Computed values

Ge<sub>2</sub>Ru<sub>3</sub>SiZr<sub>3</sub> (space group P-62m, hexagonal) was studied in r2SCAN, where its mean Bader basin volume (Zr) equals 13.3 Å³, its mean Bader basin volume (Ru) equals 18.8 Å³, its mean Bader basin volume (Ge) equals 18.8 Å³ and its mean Bader basin volume (Si) equals 12.2 Å³.